First-principles data

Calculations on PtNb2Se6 in C2/m (+1.6% biaxial strain in the (010) plane) with r2SCAN+D3(BJ) yield an a-axis length of 12.74 Å, a b-axis lattice constant of 3.368 Å, a c-axis lattice parameter of 10.59 Å, a crystallographic density D_x of 6.981 g/cm³, a mean nearest-neighbour (NN) spacing of 2.531 Å and a shortest Se–neighbor distance in the first coordination shell of 2.458 Å.
Calculations on Ag2CuSbTe4 in I-4 with PET-MAD-S 1.6 (machine-learned potential) yield a volume of 31.5 Å3/atom.
With WC, we obtain for Mn2FePd6 in Fmmm (remark: not the ground state) a net spin moment of 1.37 μB/atom.
Calculations on NbCu6Al5 in Cmmm with PET-MAD-S 1.6 (machine-learned potential) (remark: doubtful: it relaxed to a cell whose proportions differ from the given one's by over 8%) yield a volume of 13.4 Å3/atom.
Calculations on Y3MnAl3SiGe in P-6 (magnetic ordering: ferromagnetic) with WC yield a computed energy gap of 0.00 eV.
Calculations on W4AuGeC2 in P-6m2 with SevenNet-0 (machine-learned potential) yield an arithmetic mean of the Voigt and Reuss shear moduli of 56.84 GPa, a VRH Young's modulus of 156.5 GPa, a C11 of 258.2 GPa, a C12 of 150.0 GPa, a C13 of 199.1 GPa and a C33 of 349.5 GPa.
Calculations on MgZn3Se3Te in Imm2 with GGA-PBEsol yield a computed energy gap of 0.87 eV.
With MS0, we obtain for Ni2AgSb in P4/mmm a formation energy from the elements of 0.06 eV/atom.
With HSE06+D3, we obtain for InGeTe3 in R-3 ((0001) biaxial strain, ε = -4.5%) an a-axis length of 6.798 Å, a c-axis lattice parameter of 22.40 Å, a crystallographic density D_x of 6.338 g/cm³, a mean nearest-neighbour (NN) spacing of 2.591 Å, a shortest Te–neighbor distance in the first coordination shell of 2.534 Å and a maximum first-shell Te–neighbour separation r_max of 2.534 Å. Experimentally, unstrained InGeTe3 (R-3) has a = 7.086, c = 21.206 Å (single crystal).
Calculations on CsBe4As3 in P4/mmm (ε_[001] = -1.5%, uniaxial) with HSE06 hybrid DFT yield a mean ε_trans of 0.236 %.
Calculations on C10H8N2S2 in P2_1/c (at 4.5 gigapascals) with HSE06+D3 yield an effective mass of electrons of 0.98 m0.
With N12, we obtain for Hf4TiMo in Amm2 a formation energy from the elements of 0.00 eV/atom.
With GGA-PBEsol, we obtain for Ru2IrCo3Ni2 in Pmmm (-0.75% biaxial strain in the (001) plane) a DOS near E_F (about ±0.2 eV) of 1.236 states/eV per atom, a spin polarization near the Fermi level of -11.12 %, a largest atomic spin magnetic moment of 1.513 μB, a strain energy E_s of 1.779 meV atom⁻¹ and a mean biaxial stress (tension positive) of -3.074 GPa.
With HSE06 hybrid DFT, we obtain for Rb2I3BrF2 in I4mm (fixed Cs2I3BrF2 cell) a computed minimum direct band gap of 2.365 eV.
With PET-OMat-S (machine-learned potential), we obtain for a sheet of TaSSe (+2% uniaxial strain along a shortest lattice vector) a strain energy E_s of 2.632 meV atom⁻¹ and a uniaxial stress as force per unit width (positive for tension) of 1.291 N/m.
Calculations on PN2F5 in P1 with PET-MAD-S 1.6+D3(BJ) (machine-learned potential) (remark: without LO-TO splitting) yield a highest phonon wavenumber at q = 0 (without LO–TO splitting) of 2435 1/cm.
Calculations on C20H16Br2 in P-1 ((001) biaxial strain, ε = +1.6%) with DSH yield a computed energy gap of 5.69 eV.
With GGA-PBEsol, we obtain for rock-salt BaS in Fm-3m (+2.4% biaxial strain in the (111) plane, other dimensions held) a lowest zone-center optical phonon frequency (negative if imaginary) of 128.5 1/cm, a mean clamped-ion dielectric constant of 4.882, a zero-frequency electronic refractive index (directional average) of 2.209 and a n_e − n_o of -0.012. Measurements on unstrained BaS (Fm-3m) find a refractive index of 2.155 (at 589 nm, 298 K). Measurements on unstrained BaS (rock-salt, Fm-3m) find an electronic permittivity of 4.5.
Calculations on NaHgPS4 in I-4 with AM05 yield a formation energy from the elements of -0.43 eV/atom.
Calculations on GaSCl in Amm2 ((001) biaxial strain, ε = +1.5%) with r2SCAN+D3(BJ) yield a computed minimum direct band gap of 3.274 eV.
With PET-OMat-S (machine-learned potential), we obtain for TiFe3In2 in P4/mmm a formation energy from the elements of 0.07 eV/atom.
With MS2, we obtain for Zr3S4Te2 in P3m1 a DOS near E_F (about ±0.2 eV) of 0.242 states/eV per atom.
Calculations on Ga2Te2S3 in C2/m with r2SCAN+rVV10 (remark: doubtful) yield an orientationally averaged effective hole mass (harmonic average) of 0.226 m0.
Calculations on Ba3Ti2O7 in Imm2 ((010) biaxial strain, ε = -3%) with LDA+U yield an orientationally averaged effective hole mass (harmonic average) of 1.474 m0.
With TASK, we obtain for calcium nitride (Ca3N2) in P6_3/mmc a computed energy gap of 2.12 eV. When Ca3N2 (α, anti-bixbyite, Ia-3) is measured, the band gap is 1.55 eV.
Calculations on Cd2SnSiAs4 in Fmm2 with PET-OMAD-S (machine-learned potential) yield an energy relative to the I-4 ordering of 33.20 meV atom⁻¹.
Calculations on Ag2Al in C2/c with r2SCAN meta-GGA yield an a-axis length of 8.540 Å, a b-axis lattice constant of 5.014 Å, a c-axis lattice parameter of 5.476 Å, a crystallographic density D_x of 8.162 g/cm³, a mean nearest-neighbour (NN) spacing of 2.788 Å and a conventional unit-cell parameter β of 122.6 °. In experiments on Ag2Al (Mg type (hP2), P63/mmc), the density is 8.12 g/cm³.
Calculations on Ni2Se3S in C2/m (C2/m order with 42% unlike pairs) with BEEF-vdW (remark: doubtful: it includes the strain energy of another functional's geometry) yield a formation energy from the elements of -0.21 eV/atom.
With optPBE-vdW, we obtain for MoRuIrO6 in P-3m1 (33% unlike-species pairs, P-3m1 ordering) (remark: not the ground state; doubtful: it includes the strain energy of another functional's geometry) an energy relative to the P3m1 ordering of 2.303 meV atom⁻¹.
Calculations on Mn3Ga in Fm-3m with BEEF-vdW (remark: not the ground state) yield a computed energy gap of 0.00 eV. Experiment gives Mn3Ga (tetragonal DO22, I4/mmm) a band gap of 0 eV (a metal, no gap).
Calculations on NbPtS2Se2 in R3m (at 3 gigapascals) with PBEsol+DMFT yield a largest screened d-shell local moment in the paramagnetic phase of 0.148 μB, a largest equal-time local magnetic moment of any d shell of 1.706 μB and an effective mass enhancement of 1.078.
With GGA-PBEsol, we obtain for SnGePb4 in P3m1 a formation energy from the elements of 0.30 eV/atom.